Simulation summary

We ran transition-state theory on HSE06-D3(BJ)//r2SCAN+rVV10 with a CCSD(T) cluster correction on the etch step (*O)3SiF + HF(g) + MeOH(g) → (*O)2SiF2 + *OH + CH3OH(g) (HF breaking the Si-O back bond, with MeOH as the proton's relay) on noncrystalline SiO<sub>2</sub> surface with 4.1 OH per 100 Å² (at the Si that starts bonded to F at 1.58, O at 1.60, O at 1.61 and O at 1.63 Å, whose 1.63 Å bond breaks, 1.45 nm² cell) (remark: r2SCAN+rVV10 missed its lab check on barriers; one patch of a glass that a learned potential made; one site of one small amorphous model; the reference surface relaxed to a lower form; the surface is metastable, as it has a lower form) and found that its log10 k (k in s⁻¹, reaction from the adsorbed state, 25 °C) is -0.6, its log10 k (k in s⁻¹, reaction from the adsorbed state, 250 °C) is 4.7 and its log10 k (k in s⁻¹, reaction from the adsorbed state, 600 °C) is 7.5.

We ran transition-state theory on rev-vdW-DF2//r2SCAN+rVV10 on the reaction Si-H* + AlMe2Cl → Si-Me* + AlHMeCl (ligand's swap with surface hydrogen) on Si(100)-2×1 fully terminated by H–Si–Si–H dimers (1.18 nm² cell) (remark: not checked against measurements) and found that its base-10 logarithm of the forward reaction rate constant (s⁻¹) from the adsorbed complex at 300 °C is 2.0 and its base-10 logarithm of the forward reaction rate constant (s⁻¹) from the adsorbed complex at 400 °C is 3.3.

When the reaction H* + H* → H2(g) (recombinative desorption) at two top atoms that face each other across a trough (In-H and Sb-H) on otherwise bare InSb(110) (1.80 nm² cell) is calculated with transition-state theory on RPBE//r2SCAN+rVV10 (remark: r2SCAN+rVV10 missed its lab check on barriers), the common logarithm of the reaction rate constant over the barrier (s⁻¹) at T = 300 °C is 9.0, the common logarithm of the reaction rate constant over the barrier (s⁻¹) at T = 400 °C is 9.5 and the common logarithm of the reaction rate constant over the barrier (s⁻¹) at T = 500 °C is 10.0.

When the reaction N-H* + N-Mg(C5H5)* → (N)2Mg* + CpH (later ligand exchange; following N-H* + MgCp2 → N-Mg(C5H5)* + CpH; the grafted Mg is bonded to one N and two NH2 of the surface) on β-Si<sub>3</sub>N<sub>4</sub>(0001) with respective NH<sub>2</sub> and NH surface densities of 6.0 and 6.0 nm⁻² (1.50 nm² cell) is calculated with transition-state theory on HSE06-D3(BJ)//r2SCAN+rVV10 with a ωB97M-V cluster correction (remark: r2SCAN+rVV10 missed its lab check on barriers; the products lie above the transition state), the decadic logarithm of the unimolecular rate constant in s⁻¹ for barrier crossing at 100 °C is -8.3, the decadic logarithm of the unimolecular rate constant in s⁻¹ for barrier crossing at 200 °C is -3.8, the decadic logarithm of the unimolecular rate constant in s⁻¹ for barrier crossing at 300 °C is -0.9 and the decadic logarithm of the unimolecular rate constant in s⁻¹ for barrier crossing at 400 °C is 1.2.

We ran transition-state theory on HSE06-D3(BJ)//r2SCAN+rVV10 with a ωB97M-V cluster correction on the etch step (*Ge)SiI3 → *GeI + SiI2(g) (SiI2 leaving) on Ge(111):H (1 H per top Ge) (1.25 nm² cell) (remark: r2SCAN+rVV10 missed its lab check on barriers; the products lie above the transition state) and found that its decadic logarithm of the rate coefficient in s⁻¹ for passage over the barrier at 25 °C is -13.0, its decadic logarithm of the rate coefficient in s⁻¹ for passage over the barrier at 250 °C is -1.8 and its decadic logarithm of the rate coefficient in s⁻¹ for passage over the barrier at 600 °C is 4.2.

We ran transition-state theory on HSE06-D3(BJ)//r2SCAN+rVV10 on the etch step (*C)2Si(OH)2 + H2O(g) + H2O(g) → (*C)Si(OH)3 + *CH + H2O(g) (H2O breaking the Si-C back bond, with a second H2O as the proton's relay; once the site has reacted with 1 H2O) on SiC (4H polytype, (0001) surface, each top Si singly H-terminated) (0.98 nm² cell) (remark: r2SCAN+rVV10 missed its lab check on barriers; a higher saddle may lie on the way; on the hexagonally stacked one of this polytype's two terraces) and found that its log10 k (k in s⁻¹, reaction from the adsorbed state, 25 °C) is -37.0, its log10 k (k in s⁻¹, reaction from the adsorbed state, 250 °C) is -16.7 and its log10 k (k in s⁻¹, reaction from the adsorbed state, 600 °C) is -6.0.

We ran transition-state theory on HSE06-D3(BJ)//r2SCAN+rVV10 on the ligand transfer F* + GaCl3 → Cl* + GaFCl2, which hands Cl to a top Hf atom (originally bonded to 6 F) on HfF<sub>4</sub>(100) (1.52 nm² cell) (remark: r2SCAN+rVV10 missed its lab check on barriers; a higher saddle may lie on the way; the products lie above the transition state) and found that its log10 of the surface reaction rate constant in s⁻¹ at 150 °C, from the adsorbed state is 6.3, its log10 of the surface reaction rate constant in s⁻¹ at 250 °C, from the adsorbed state is 7.4 and its log10 of the surface reaction rate constant in s⁻¹ at 350 °C, from the adsorbed state is 8.2.

We ran transition-state theory on RPBE//r2SCAN+rVV10 on the etch step *Ga + *OH + HF(g) + NH3(g) → *Ga-F + H2O(g) + NH3(g) (HF turning OH into H2O, with NH3 as the proton's relay) on GaAs(110), with one OH on each top Ga and one H on each top As (1.35 nm² cell) (remark: not checked against measurements; a lower path may exist; the surface is metastable, as it has a lower form) and found that its log10 of the surface reaction rate constant in s⁻¹ at 25 °C, from the adsorbed state is 4.1, its log10 of the surface reaction rate constant in s⁻¹ at 250 °C, from the adsorbed state is 7.4 and its log10 of the surface reaction rate constant in s⁻¹ at 600 °C, from the adsorbed state is 9.2.

When the etch step (*Si)GeH3 + *Ge-H → *Si + *Ge + GeH4(g) (GeH4 leaving, with a neighbour's H; once the site has reacted with 2 H2) on H-terminated Si<sub>0.5</sub>Ge<sub>0.5</sub>(100)-(2×1) with one H per dimer atom (at the Ge that starts bonded to H at 1.53, H at 1.53, H at 1.54 and Si at 2.40 Å, whose 2.40 Å bond breaks, 1.22 nm² cell) is calculated with transition-state theory on r2SCAN+rVV10 (remark: this method missed its lab check on barriers; one random arrangement of the alloy), the decadic logarithm of the rate coefficient in s⁻¹ for passage over the barrier at 25 °C is -14.4, the decadic logarithm of the rate coefficient in s⁻¹ for passage over the barrier at 250 °C is -2.3 and the decadic logarithm of the rate coefficient in s⁻¹ for passage over the barrier at 600 °C is 4.2.

We ran transition-state theory on rev-vdW-DF2//r2SCAN+rVV10 on the reaction H* + H* → H2(g) (recombinative desorption) at two neighbouring top atoms (Ga-H and Ga-H) on Al<sub>0.5</sub>Ga<sub>0.5</sub>N(0001) under H coverage (H on three top atoms in four, 1.02 nm² cell) (remark: r2SCAN+rVV10 missed its lab check on barriers; one random arrangement of the alloy) and found that its decadic logarithm of the unimolecular rate constant in s⁻¹ for barrier crossing at 700 °C is 2.2, its decadic logarithm of the unimolecular rate constant in s⁻¹ for barrier crossing at 900 °C is 4.4 and its decadic logarithm of the unimolecular rate constant in s⁻¹ for barrier crossing at 1100 °C is 5.9.

When the reaction O-GaCl2* + H2O → O-GaCl(OH)* + HCl (co-reactant's ligand exchange; following O-H* + GaCl3 → O-GaCl2* + HCl; the grafted Ga is bonded to one O and two OH of the surface) on hydroxylated β-Ga2O3(010), with 5.8 terminal OH and 5.8 bridging OH per nm² (1.37 nm² cell) is calculated with transition-state theory on HSE06-D3(BJ)//r2SCAN+rVV10 (remark: r2SCAN+rVV10 missed its lab check on barriers; the barrier may be largely the molecule's release from another site; the saddle may be that of another motion), the log10 of the surface reaction rate constant in s⁻¹, starting from the adsorbed state, at 300 °C is 1.6 and the log10 of the surface reaction rate constant in s⁻¹, starting from the adsorbed state, at 400 °C is 3.1.

We ran transition-state theory on r2SCAN+rVV10 on the reaction C2H5* + H* → C2H6(g) (recombinative desorption) at two bonded surface atoms (In-C2H5 and P-H) on otherwise clean InP(111)A-2×2 (1.80 nm² cell) (remark: this method missed its lab check on barriers; a higher saddle may lie on the way) and found that its common logarithm of the reaction rate constant over the barrier (s⁻¹) at T = 400 °C is 1.5, its common logarithm of the reaction rate constant over the barrier (s⁻¹) at T = 550 °C is 3.6 and its common logarithm of the reaction rate constant over the barrier (s⁻¹) at T = 700 °C is 5.1.

When the reaction O-H* + FeCp2 → O-Fe(C5H5)* + CpH (first ligand exchange) on α-Al<sub>2</sub>O<sub>3</sub>(0001), hydroxylated, 15.3 bridging OH groups/nm² (1.37 nm² cell) is calculated with transition-state theory on ωB97M-V//r2SCAN+rVV10 (remark: r2SCAN+rVV10 missed its lab check on barriers; a spin crossing wasn't calculated; its electronic state is in doubt), the log10 of the surface reaction rate constant in s⁻¹, starting from the adsorbed state, at 100 °C is -28.3, the log10 of the surface reaction rate constant in s⁻¹, starting from the adsorbed state, at 200 °C is -19.2, the log10 of the surface reaction rate constant in s⁻¹, starting from the adsorbed state, at 300 °C is -13.3 and the log10 of the surface reaction rate constant in s⁻¹, starting from the adsorbed state, at 400 °C is -9.2.

When the reaction OH* + N2H4 → NHNH2* + H2O (surface group's replacement) on hydroxylated TiO<sub>2</sub> (anatase) (001), 4.7 terminal OH/nm^2 (1.28 nm² cell) is calculated with transition-state theory on ωB97M-V//r2SCAN+rVV10 (remark: not checked against measurements; a barrierless path may exist; the products lie above the transition state), the log10 of the surface reaction rate constant in s⁻¹, starting from the adsorbed state, at 300 °C is 6.5 and the log10 of the surface reaction rate constant in s⁻¹, starting from the adsorbed state, at 400 °C is 7.5.

When the reaction N (adatom) + Si (top layer) → N (top layer) + Si (adatom) (an adatom's exchange into the top layer) on clean Si0.5Ge0.5(001)-2×1, strained to the lattice of Si (−2.0%) (2.36 nm² cell) is calculated with transition-state theory on RPBE//r2SCAN+rVV10 (remark: not checked against measurements; a bare dimer is flat rather than buckled in some state; may be too high, as neighbouring dimers tilt alike at a saddle; one random arrangement of the alloy), the decadic logarithm of the kinetic constant in 1/s for an intermediate crossing the barrier at 400 °C is 5.5, the decadic logarithm of the kinetic constant in 1/s for an intermediate crossing the barrier at 600 °C is 7.3, the decadic logarithm of the kinetic constant in 1/s for an intermediate crossing the barrier at 800 °C is 8.5 and the decadic logarithm of the kinetic constant in 1/s for an intermediate crossing the barrier at 1000 °C is 9.2.